LiCuInAlTe4 [I-4], +3% uniaxial strain along [110], other dimensions held
functional: DFT-r2SCAN
lowest optical phonon at the zone centre (negative if imaginary): 52.51 cm⁻¹
mean electronic relative permittivity: 7.763
long-wavelength refractive index (mean over directions): 2.786

Lu2InSn3O6 [C2/m], -2% equibiaxial strain in (010)
functional: DFT-r2SCAN
lowest optical phonon at the zone centre (negative if imaginary): 43.57 cm⁻¹

PtCo3 [Pm-3m]
functional: DFT-PBEsol
lowest optical phonon at the zone centre (negative if imaginary): 117.6 cm⁻¹

InSb3P2As2 [Cm], keeping the InGa3P2As2 lattice
functional: DFT-PBEsol
lowest optical phonon at the zone centre (negative if imaginary): 20.78 cm⁻¹